Calculations on the (010) surface plane of ordered Sn₀.₅Ge₀.₅O₂ [Cmmm] (10.0 Å slab) with PBE yield an E_vac − E_CBM of 6.4 eV.

Calculations on the (112̄0) surface plane of CaGaGeH [P3m1] (10.4 Å slab) with LAK yield an E_vac − E_CBM of 3.6 eV.